DFT results

transition-state theory on RPBE with r²SCAN+rVV10's prefactor gives one Co adatom on strained Cu(100) (ε$_{xx}$ = ε$_{yy}$ = +3%) (remark: not checked against measurements; the prefactor is assumed, and may be tenfold off) a rate per path of exchange with a surface atom (25 °C) of 250000 s⁻¹, a rate per path of exchange with a surface atom (100 °C) of 7e+06 s⁻¹, a rate per path of exchange with a surface atom (250 °C) of 3.1e+08 s⁻¹ and a rate per path of exchange with a surface atom (400 °C) of 2.5e+09 s⁻¹.

transition-state theory on RPBE with r²SCAN+rVV10's prefactor gives a single Ru adatom on Mo(110) with Ge in a quarter of its top layer (remark: not checked against measurements; the added element's arrangement is assumed; the prefactor is assumed, and may be tenfold off) a rate per path of exchange with a surface atom (25 °C) of 120000 s⁻¹, a rate per path of exchange with a surface atom (100 °C) of 3.2e+06 s⁻¹, a rate per path of exchange with a surface atom (250 °C) of 1.4e+08 s⁻¹ and a rate per path of exchange with a surface atom (400 °C) of 1.1e+09 s⁻¹.